Computed values

ordered Zr0.5Hf0.5C [P4/mmm] was studied in PET-OMat-S (machine-learned potential), where its formation energy equals -0.96 eV per atom.